1. N6NbZr5 (P4/mmm): DFT-PBEsol formation energy from the elements -1.80 eV/atom
2. Cu2ZrBi2 (P-3m1): DFT (LDA) formation energy from the elements -0.09 eV/atom
3. CHfNZr (Pmm2): r2SCAN-L formation energy from the elements -1.36 eV/atom
4. CdNa2S3SeSn (P1): DFT-PBEsol formation energy from the elements -0.77 eV/atom
5. FeTi3 (Immm): r2SCAN+rVV10 formation energy from the elements -0.09 eV/atom
6. γ-Br3CsSn: DFT (r2SCAN) formation energy from the elements -1.47 eV/atom
7. AgIrLa2 (P2_1/m): hybrid DFT (HSE06) formation energy from the elements -0.61 eV/atom
8. Ba3S6SnSr2 (C2): MACE-MPA-0 (machine-learned potential) formation energy from the elements -1.80 eV/atom